Simulation summary

| formula | symmetry | system | method | largest spin moment on one atom [μB] |
|---|---|---|---|---|
| ZnCoO2 | P3m1 | ordered, space group P3m1, 33% unlike pairs | SCAN | 2.632 |